Computed values

With r²SCAN, we obtain for PbCo [P6/mmm] a volume of 19.3 Å3/atom.

Calculations on the (11-1) surface of Sn<sub>2</sub>Al<sub>3</sub>Nb<sub>15</sub> [P2/m] with r²SCAN yield a surface energy γ of 2.22 J m⁻².

With r²SCAN, we obtain for Ti<sub>13</sub>Sc<sub>9</sub>N<sub>26</sub> [C2/m] a B<sub>0</sub> of 209 GPa.

Calculations on GaAt<sub>3</sub> [C2/m] with r²SCAN+rVV10 yield a volume of 43.6 Å3/atom.

Calculations on Cs4LiInSn3 [P-1] with r²SCAN yield a net spin moment of 0.00 μB/atom.

With r²SCANh, we obtain for Al<sub>2</sub>BeAgLiS<sub>5</sub> [P2<sub>1</sub>] a volume of 19.1 Å3/atom.

With r²SCAN+rVV10, we obtain for Y<sub>2</sub>MnBBi [Cmcm] a formation energy of -0.60 eV/atom.

Calculations on Ru<sub>2</sub>Sc<sub>2</sub>Hg<sub>3</sub>BaO<sub>12</sub> [Pn-3] with r²SCAN+rVV10 yield a G-modulus of 71 GPa and an E-modulus of 189 GPa.